Simulation summary

We ran SCAN on Al$_{3}$As$_{2}$P (space group Imm2) (remark: doubtful) and found that its mean electron effective mass is 0.32 m_e.
We ran GLLB-SC on Hf2Sn2SeS7 (space group P1) (remark: doubtful) and found that its mean electron effective mass is 0.74 m_e.
When PbZnSSe (space group P3m1) is calculated with AM05, the mean electron effective mass is 0.60 m_e.
When GeSc$_{2}$Te$_{4}$ (space group I-4m2) is calculated with r2SCAN meta-GGA, the mean electron effective mass is 0.45 m_e.
We ran r2SCAN meta-GGA on AlAs$_{3}$GaIn$_{2}$P (space group Cm) and found that its mean electron effective mass is 0.07 m_e.
When a two-dimensional (2D) nanosheet of Bi₂SSeTe is calculated with LAK, the mean electron effective mass is 0.13 m_e.
When Al3As2Sb (space group I-4m2) is calculated with DFT-LDA (remark: doubtful), the mean electron effective mass is 0.35 m_e.
When Ta₂ScLaO₈ (space group C2, #5) (with the lattice vectors of LaYTa₂O₈) is calculated with DFT (PBE), the mean electron effective mass is 1.47 m_e.
When GeO$_{4}$Zr (space group Pmma) is calculated with RPBE, the mean electron effective mass is 0.45 m_e.
We ran DFT-LDA on Li$_{2}$O$_{6}$PTa (space group R3) and found that its mean electron effective mass is 1.35 m_e.
We ran DFT-LDA on InAlO$_{3}$ (indium aluminum oxide) (space group R3c) and found that its mean electron effective mass is 0.29 m_e.
We ran r2SCAN meta-GGA on CsTlCl$_{3}$ (cesium thallium chloride) (space group Fm-3m) and found that its mean electron effective mass is 0.32 m_e.
We ran r2SCAN meta-GGA on wolframite NiO$_{4}$W (-3.6% strain along the [001] axis, no transverse cell relaxation) and found that its mean electron effective mass is 1.10 m_e.
We ran DFT-LDA on BaSrHf₂O₆ (space group P4/mmm) and found that its mean electron effective mass is 0.45 m_e.
We ran r2SCAN meta-GGA on wolframite-type NbO$_{4}$Sc and found that its mean electron effective mass is 1.72 m_e.
We ran LAK on SnSiO4 (space group P2) (-1.5% uniaxial strain along [010]) and found that its mean electron effective mass is 0.46 m_e.